Task: estimate the HSE06 hybrid DFT result for Al7Cu6Co (space group P2/m).
Answer: formation energy -0.22 eV per atom

Task: estimate the rMS-RPBEl result for NpCr2Ge2 (space group I4/mmm).
Answer: formation energy -0.03 eV per atom

Q: What does r²SCAN+rVV10 give for B4N2PSb (space group R3m)?
A: The formation energy is 0.07 eV per atom.

Q: What does DFT (PBEsol) give for Al4IrRh3 (space group P4/mmm)?
A: The formation energy is -1.05 eV per atom.

Task: estimate the DFT (PBEsol) result for Al2Pd2AgNi (space group P3m1).
Answer: formation energy -0.56 eV per atom

Q: What does PET-OMat-S (machine-learned potential) give for Rh5InAl4 (space group P4/mmm)?
A: The formation energy is -0.94 eV per atom.

Q: What does WC give for ZrPt2TeSe5 (space group Cm)?
A: The formation energy is -0.60 eV per atom.

Q: What does HSE06 hybrid DFT give for AlSiO3 (space group P-31m)?
A: The formation energy is -2.81 eV per atom.

Q: What does mBEEF give for Al4LaY (space group F-43m)?
A: The formation energy is -0.54 eV per atom.

Task: estimate the GAM result for In7PBi4Sb2 (space group R3m) (remark: doubtful: it includes the strain energy of another functional's geometry).
Answer: formation energy 0.12 eV per atom

Q: What does AM05 give for Hf2S2SeTe (space group P21/m) (remark: doubtful: it includes the strain energy of another functional's geometry)?
A: The formation energy is -1.38 eV per atom.

Task: estimate the DFT (PBEsol) result for Ba4HfSn2RuO12 (space group R-3m).
Answer: formation energy -2.49 eV per atom